Calculated properties

At the r2SCAN+D4 level, Cl₂Zr (space group R3̄) shows a ΔHf of -1.95 eV/atom. Experiment gives Cl2Zr (phase not stated) a formation enthalpy of -502 kJ/mol, or -1.734 eV/atom (298.15 K).

According to r2SCAN, Mn₂NaSbSe (space group I4mm) has a cell volume per atom of 25.8 Å³ per atom.

At the r2SCAN+U+rVV10 level, VPO₄·H₂O (space group C2/c) shows a theoretical minimum direct band gap of 1.79 eV.

At the r2SCAN+U level, CoMnNd₂O₆ (space group P2₁/c) shows a ΔHf of -2.80 eV/atom.

According to r2SCAN+U, Cr₂Li₃O₆Ti (space group C2/m) has a maximum local magnetic moment of 2.39 Bohr magnetons, a spontaneous magnetization of 0.00 T and an energy by which FM order is favored over the best competing order of -44 meV per magnetic atom.

At the r2SCAN+rVV10 level, Cs₂F₆FeTl (space group Fm3̄m) shows a calculated density of 5.56 g/cm^3, an E_hull (compound itself excluded from the hull) of -14 meV per atom and a cohesive energy per atom of 4.17 eV/atom.

At the PBE level, Na2TiCl4 (space group Pbam) shows a net spin moment of 0.29 Bohr magnetons per atom.

At the HSE06 level, O₃Rb₂Sn (space group Cmcm) shows a theoretical bandgap of 4.01 eV.

According to r2SCAN, BiPd₂Rb (space group R3̄m) has a ΔHf of -0.27 eV/atom.

According to PBE, rhombohedral AgBiSe₂ has a theoretical minimum direct band gap of 0.85 eV.

At the r2SCAN+rVV10 level, ordered Ba₀.₅Ca₀.₅Cl₂ (space group Pmc2₁) shows a ΔHf of -2.89 eV/atom.

According to PBE, RhTeTi₆ (space group Pm3̄) has a cell volume per atom of 16.7 Å³ per atom.